At the r2SCAN + harmonic transition-state theory level, a regular Si-O bond near the interface of nitrided SiO2 on Si(001) (0.9 Å into the amorphous SiO2 from interface 1, total charge 0, reaction: among the atoms of Si-O + H2, a step that breaks H-H and forms Si-H and O-H) (remark: one path at one site in one model; a more direct path may be much lower; a higher saddle may be missing; only H's modes are counted, with one too many at the saddle; no tunnelling; not checked against measurements) shows a KIE (k$_{H}$/k$_{D}$) of the forward reaction at 125 °C of 0.4, a KIE (k$_{H}$/k$_{D}$) of the forward reaction at 400 °C of 0.7, a reverse H/D kinetic isotope effect at 125 °C of 1.0 and a reverse H/D kinetic isotope effect at 400 °C of 1.0.